crystal & symmetry & system & theory & remark & N↑ − N↓ in the atom's Voronoi cell [electrons] \\
\hline
4H-SiC & P63mc & Ti on Si's site next to a vacancy of Si, 4H polytype, charge -2, spin 1, on the hexagonal site of Si and the quasi-cubic site of Si, about Cs symmetry, nucleus: Si with 4 C at 1.84 to 1.91 Å, 3.65 Å from the atom with the most spin & DD-PBE0 on HSE06 geometries & - & 0.003 \\
diamond cubic silicon & - & native silicon interstitial (Siᵢ), charge -1, spin 1/2, about C2v symmetry, nucleus: Si with 4 Si at 2.35 to 2.37 Å, 2.95 Å from the atom with the most spin, mean of 4 alike & DD-PBE0 on HSE06 geometries & probably depends on the cell's size; sensitive to the k-mesh & 0.028 \\
low quartz (silica) & - & arsenic at the silicon position neighboring fluorine at the oxygen position (As_Si–F_O), charge +1, spin 1/2, about C1 symmetry, nucleus: F with 1 Si at 1.58 Å, part of the defect, 2.97 Å from the atom with the most spin & r²SCAN on HSE06 geometries & this charge is never the stable one & 0.001 \\
monoclinic hafnium oxide & - & cobalt at the hafnium position (Co_Hf), charge +1, spin 1, about C1 symmetry, nucleus: Hf with 7 O at 2.03 to 2.24 Å, 3.11 Å from the atom with the most spin & r²SCAN on HSE06 geometries & a lower, rearranged state exists; the ground state is unsure & 0.000 \\
β-silicon nitride & - & nitrogen-on-silicon antisite defect (N_Si), charge 0, spin 1/2, about C1 symmetry, nucleus: Si with 4 N at 1.71 to 1.79 Å, 2.8 Å from the atom with the most spin & DD-PBE0 on HSE06 geometries & - & 0.007 \\